Simulation summary

When electron carriers in bismuth tungstate (space group P4₂/mnm, tetragonal) is calculated with r2SCAN + spin-orbit coupling, the Seebeck coefficient α for a doping density of 1e+18/cm³ at 600 K is -580 μV K⁻¹, the Seebeck coefficient α for a doping density of 1e+19/cm³ at 600 K is -383 μV K⁻¹, the Seebeck coefficient α for a doping density of 1e+20/cm³ at 600 K is -196 μV K⁻¹ and the Seebeck coefficient α for a doping density of 1e+21/cm³ at 600 K is -73 μV K⁻¹.
When holes in Sb4Se3S3 (space group P21/m) is calculated with HSE06 + spin-orbit coupling, the Seebeck coefficient α for a doping density of 1e+18/cm³ at 900 K is 723 μV K⁻¹, the Seebeck coefficient α for a doping density of 1e+19/cm³ at 900 K is 528 μV K⁻¹, the Seebeck coefficient α for a doping density of 1e+20/cm³ at 900 K is 332 μV K⁻¹ and the Seebeck coefficient α for a doping density of 1e+21/cm³ at 900 K is 157 μV K⁻¹.
When Zn2SnSiN4 (space group Pmn21) is calculated with DFT-r2SCAN, the largest electro-optic tensor element rij is 0.60 pm/V, the maximum electro-optic figure of merit n³r is 8.09 pm/V and the maximum n³r/ε with ε along the applied field is 0.73 pm/V.
When Cd2Ru(CN)6 (space group P-31m) is calculated with DFT-r2SCAN, the rms vibrational amplitude of cadmium along a single axis at T = 298 K is 0.107 Å, the rms vibrational amplitude of ruthenium along a single axis at T = 298 K is 0.087 Å, the rms vibrational amplitude of carbon along a single axis at T = 298 K is 0.106 Å and the rms vibrational amplitude of nitrogen along a single axis at T = 298 K is 0.132 Å.